DFT results

- Hf2MoWO10 (Cm), neutral Vac_Hf (site 1 of 2), 28-atom cell: PBEsol (remark: doubtful: the average over energy may be far from the value at the Fermi level itself, and can even change the other way) density of states within about 0.4 eV of the Fermi level 0.049 states/eV per atom
- Nb2W2CN3 (Pm), Mn_W (next to 2 C and 4 N), 1 in 6: PBE density of states within about 0.4 eV of the Fermi level 0.192 states/eV per atom, spin polarisation near the Fermi level 25.47 %, net spin moment of the cell 2.486 μB, largest spin moment on one atom 2.438 μB
- Li2MnCoAs2 (P-4m2): RPBE (remark: doubtful) density of states within about 0.4 eV of the Fermi level 0.525 states/eV per atom, spin polarisation near the Fermi level 8.19 %, largest spin moment on one atom 2.576 μB
- Pt2Se2TeS (Pm): r2SCAN density of states within about 0.4 eV of the Fermi level 0.235 states/eV per atom
- Ti2NbN3 (I4/mmm), vanadium-for-Nb substitution, 1 in 5: PBE+rVV10L density of states within about 0.4 eV of the Fermi level 0.444 states/eV per atom
- sederholmite (NiSe), neutral Ni_Se, 32-atom cell: r2SCAN density of states within about 0.4 eV of the Fermi level 0.755 states/eV per atom
- HfTa2C3 (P-3m1), Mn_Ta, 1 in 8: revTPSS density of states within about 0.4 eV of the Fermi level 0.288 states/eV per atom
- 1T-TiS2 (P-3m1), under +1.5% of biaxial strain in the (0001) plane: LDA (VWN) density of states within about 0.4 eV of the Fermi level 0.233 states/eV per atom
- Zr2Ir (I4/mcm), neutral Zr_Ir, 24-atom cell: LDA density of states within about 0.4 eV of the Fermi level 1.149 states/eV per atom
- GaBNSb (Pmn2_1): r2SCAN density of states within about 0.4 eV of the Fermi level 0.087 states/eV per atom
- ordered Sn0.25Ge0.625Si0.125 (R3m): PBEsol density of states within about 0.4 eV of the Fermi level 0.075 states/eV per atom
- V3Al (Pm-3n), Ga substituting for Al, 25% Ga: PBEsol (remark: doubtful) density of states within about 0.4 eV of the Fermi level 1.475 states/eV per atom, spin polarisation near the Fermi level -3.14 %, net spin moment of the cell 1.889 μB
- L11 PtAg (R-3m): PBEsol (remark: doubtful) density of states within about 0.4 eV of the Fermi level 0.477 states/eV per atom
- Mg4Ag3Au (Im-3m), Sn substituting for Mg, 1 in 16: PBEsol density of states within about 0.4 eV of the Fermi level 0.289 states/eV per atom
- ordered Hf0.5Zr0.5N (P-6m2): LDA density of states within about 0.4 eV of the Fermi level 0.245 states/eV per atom
- LaPt5 (P6/mmm), Ba_La, 1 in 6: PBE density of states within about 0.4 eV of the Fermi level 0.639 states/eV per atom